Calculated properties

Within vdW-DF2, ZrCp(NMe2)3 adsorbed on bare θ-TaN(0001), ending in Ta (not dissociated, surface concentration 1.12E14 cm-2) (remark: partly dissociated, with a bond stretched by over 18%; the surface is metastable, as it has a lower form; at best metastable, as a reacted form is lower in r2SCAN+rVV10) is found to have a shortest bond from adsorbate C to surface Ta of 2.15 Å.